Computed values

crystal & case & theory & remark & result \\
\hline
4H-silicon carbide & O in an interstitial position, 4H host, defect charge -2 & HSE06 hybrid DFT & - & distance between O and its nearest Si neighbour 1.77 Å; O–Si stretching force constant for the nearest Si atom 7.4 eV/Å²; d(O–Si) for the 2nd–4th nearest Si atoms 1.79 Å; radial force constant k$_{r}$ between O and each of the 2nd to 4th closest neighbouring Si atoms 5.4 eV/Å²; shortest O–C distance around O (×3) 2.30 Å; radial force constant k$_{r}$ between O and each of its 3 nearest C neighbours 9.2 eV/Å² \\
c-silicon & O substitutional, -1 charge state, spin 1/2, O relaxed to an interstitial-like position next to its vacated site & HSE06 hybrid DFT & from a small supercell, whose images affect the defect strongly & O–Si distance for the 2 nearest Si atoms among the neighbors of O and of its initial site 1.67 Å; longitudinal force constant between O and each of the 2 nearest Si atoms neighboring it or its starting site 17.8 eV/Å²; distance r(O–Si) to the 3rd–4th nearest Si (counting atoms neighbouring O or its initial position) 3.04 Å; longitudinal spring constant between oxygen and its 3rd through 4th nearest silicon atoms among the neighbors of its relaxed and initial positions 0.8 eV/Å² \\